Computed values

[HSE06 hybrid DFT] tetragonal (P42/nmc) ZrO2 co-doped with Y on 6.25% and Ce on 3.12% of the cation sites, with compensating vacancies on 1.56% of the O sites, stress-free, one quasi-random Zr29Y2CeO63 cell (remark: not checked against measurements): min(apc, bpc, cpc) = 5.104 Å, intermediate pseudo-cubic cell parameter = 5.113 Å, length of the longest pseudocubic cell edge = 5.181 Å
[DFT-LDA] Ti-substituted ZrO2 with the tetragonal P42/nmc structure and an Ti cation fraction of 6.25%, clamped to the polar phase's (111) plane at +3% biaxial strain, in its own lowest orientation, one quasi-random Zr30Ti2O64 cell (remark: not checked against measurements; the tetragonal cell is distorted, and is tetragonal only on average): min(apc, bpc, cpc) = 5.052 Å, intermediate pseudo-cubic cell parameter = 5.076 Å, length of the longest pseudocubic cell edge = 5.197 Å
[r²SCAN+rVV10] dual cation-doped m-Hf0.5Zr0.5O2 (P21/c) with La on 3.12% and Ga on 3.12% of cation sites and charge-compensating vacancies on 1.56% of O sites, stress-free, one quasi-random Hf15Zr15LaGaO63 cell (remark: not checked against measurements): min(apc, bpc, cpc) = 5.119 Å, intermediate pseudo-cubic cell parameter = 5.196 Å, length of the longest pseudocubic cell edge = 5.299 Å
[DFT-LDA] cation–anion co-doped tetragonal Hf0.5Zr0.5O2 (P42/nmc) with Ga on 6.25% of cation sites and F on 3.12% of anion sites, stress-free, one quasi-random Hf15Zr15Ga2O62F2 cell (remark: not checked against measurements): min(apc, bpc, cpc) = 5.017 Å, intermediate pseudo-cubic cell parameter = 5.018 Å, length of the longest pseudocubic cell edge = 5.128 Å